Calculated properties

BaCaZnAs2 (Cmc2_1)
functional: r2SCAN+rVV10
r.m.s. amplitude of vibration of zinc parallel to the a axis at 298 K: 0.094 angstrom
rms displacement u_rms of Zn along [010] at T = 298 K: 0.102 angstrom
r.m.s. amplitude of thermal vibration of Zn along the c-axis at T = 298 K: 0.122 angstrom
r.m.s. amplitude of vibration of arsenic parallel to the a axis at 298 K: 0.083 angstrom
rms displacement u_rms of As along [010] at T = 298 K: 0.089 angstrom
r.m.s. amplitude of thermal vibration of As along the c-axis at T = 298 K: 0.102 angstrom

GaCr3HfSe8 (R3m)
functional: DFT (r2SCAN)
r.m.s. amplitude of thermal vibration of Se along the c-axis at T = 298 K: 0.090 angstrom
u_rms,⊥c(Se, 298 K): 0.088 angstrom

ordered Ga1.5Al0.5O3 (P-1)
functional: DFT (r2SCAN)
r.m.s. amplitude of vibration of oxygen parallel to the a axis at 298 K: 0.066 angstrom
rms displacement u_rms of O along [010] at T = 298 K: 0.071 angstrom
r.m.s. amplitude of thermal vibration of O along the c-axis at T = 298 K: 0.071 angstrom

Na4CoTeO6 (P2/c)
functional: r2SCAN+U
r.m.s. amplitude of vibration of tellurium parallel to the a axis at 298 K: 0.063 angstrom
rms displacement u_rms of Te along [010] at T = 298 K: 0.059 angstrom
r.m.s. amplitude of thermal vibration of Te along the c-axis at T = 298 K: 0.058 angstrom
r.m.s. amplitude of vibration of oxygen parallel to the a axis at 298 K: 0.080 angstrom
rms displacement u_rms of O along [010] at T = 298 K: 0.079 angstrom
r.m.s. amplitude of thermal vibration of O along the c-axis at T = 298 K: 0.079 angstrom

Ca2Cu2ZrS5 (C2/m)
functional: DFT (r2SCAN)
r.m.s. amplitude of vibration of calcium parallel to the a axis at 298 K: 0.112 angstrom
rms displacement u_rms of Ca along [010] at T = 298 K: 0.092 angstrom
r.m.s. amplitude of thermal vibration of Ca along the c-axis at T = 298 K: 0.161 angstrom
r.m.s. amplitude of vibration of copper parallel to the a axis at 298 K: 0.110 angstrom
rms displacement u_rms of Cu along [010] at T = 298 K: 0.114 angstrom
r.m.s. amplitude of thermal vibration of Cu along the c-axis at T = 298 K: 0.105 angstrom

Ca2NiTeO6 (P2_1/c)
functional: r2SCAN+U
r.m.s. amplitude of vibration of tellurium parallel to the a axis at 298 K: 0.054 angstrom
rms displacement u_rms of Te along [010] at T = 298 K: 0.053 angstrom
r.m.s. amplitude of thermal vibration of Te along the c-axis at T = 298 K: 0.054 angstrom
r.m.s. amplitude of vibration of oxygen parallel to the a axis at 298 K: 0.080 angstrom
rms displacement u_rms of O along [010] at T = 298 K: 0.081 angstrom
r.m.s. amplitude of thermal vibration of O along the c-axis at T = 298 K: 0.081 angstrom

AgCuScF6 (C2/c)
functional: DFT (r2SCAN)
r.m.s. amplitude of vibration of silver parallel to the a axis at 298 K: 0.152 angstrom
rms displacement u_rms of Ag along [010] at T = 298 K: 0.144 angstrom
r.m.s. amplitude of thermal vibration of Ag along the c-axis at T = 298 K: 0.129 angstrom
r.m.s. amplitude of vibration of copper parallel to the a axis at 298 K: 0.121 angstrom
rms displacement u_rms of Cu along [010] at T = 298 K: 0.112 angstrom
r.m.s. amplitude of thermal vibration of Cu along the c-axis at T = 298 K: 0.154 angstrom

Rb4PbO4 (P-1)
functional: DFT (r2SCAN)
r.m.s. amplitude of vibration of oxygen parallel to the a axis at 298 K: 0.147 angstrom
rms displacement u_rms of O along [010] at T = 298 K: 0.148 angstrom
r.m.s. amplitude of thermal vibration of O along the c-axis at T = 298 K: 0.155 angstrom